First-principles data

orthorhombic CrBrI2 (Amm2)
functional: PBEsol+SOC
remark: not the ground state
net magnetic moment: 0.8 μB/atom

Mn3HgS4 (Pmm2)
functional: HSE
remark: not the ground state
net magnetic moment: 1.9 μB/atom

KRuBi2O6 (R3), -2.4% biaxial strain in the (0001) plane
functional: r²SCAN
net magnetic moment: 0.3 μB/atom

tetragonal Pd2PtFeMn2 (P4mm), -1.5% uniaxial deformation along [110]
functional: r²SCAN
remark: not the ground state
net magnetic moment: 2.1 μB/atom